Simulation summary

tetragonal Al3Os4Si (P4/mmm, no. 123); DFT (PBEsol); ρ: 13.71 g/cm3; mean NN distance: 2.554 Å; lattice parameter a: 2.969 Å; c: 11.96 Å; mean first-shell distance at the Os site: 2.681 Å
cubic Ag3SbO4 (P-43n, no. 218), -2% uniaxial strain along [110]; LAK; DOS near E_F (about ±0.4 eV): 0.365 states/eV per atom
trigonal AlGa4InAs6 (P3m1, no. 156); DFT (PBEsol); Voigt–Reuss–Hill shear modulus: 37.61 GPa; isotropic Young's modulus in the Voigt–Reuss–Hill (VRH) scheme: 94.95 GPa; stiffness matrix element C11: 121.5 GPa; stiffness matrix element C12: 44.42 GPa; stiffness matrix element C13: 30.41 GPa
tetragonal ordered Si0.75Sn0.25 (I4/mmm, no. 139); optB88-vdW; average volume per atom: 19.8 Å3/atom
In5N4 (R-3m), on the lattice of Sc5N4; HSE06+D3(BJ); DOS near E_F (about ±0.2 eV): 0.063 states/eV per atom
cubic MnVCs2F6 (Fm-3m, no. 225), on the lattice of Rb2VMnF6; PBEsol+DMFT; max. long-lived d moment (PM state): 4.920 Bohr magnetons; max. d-shell μ_inst: 4.928 Bohr magnetons
tetragonal NaCs2AsBr2Cl4 (I4/mmm, no. 139); r2SCAN meta-GGA; m_e*: 0.54 m_0
orthorhombic TaVP2 (Pmc21, no. 26); r²SCAN+SOC; formation energy per atom: -0.86 eV atom⁻¹